First-principles data

TASK on r2SCAN+rVV10 geometries gives a shorted capacitor of polar (Pca21) Hf0.5Zr0.5O2 (001) between W(110) electrodes (8 cation planes thick, ordered alloy, bcc W strained to fit the film, abrupt single-domain model, polarization counted from cubic fluorite, with Al in place of all the outermost cations and 1/2 O removed for each outermost cation at its top interface, polarized away from the top interface) (remark: not checked against measurements) an electric field across the film thickness (negative when opposing the polarisation) of -2.7 MV/cm.